1. clean Si(111)-2x2, adatom model, reaction SiH2Cl2(g) → SiH2Cl* + Cl* (dissociative adsorption; SiH2Cl goes to the Si rest atom and Cl to the Si adatom) at an adatom and the nearest rest atom (bare Si and bare Si), 1.54 nm² cell: r2SCAN+rVV10 zero-point energy correction to the activation energy from the adsorbed state -0.01 eV, zero-point vibrational energy (ZPVE) correction to the TS energy, relative to the separated reactants 0.00 eV, zero-point correction to E$_{ads}$ before reaction 0.01 eV, change in the product's energy relative to the separated reactants on including ZPE 0.03 eV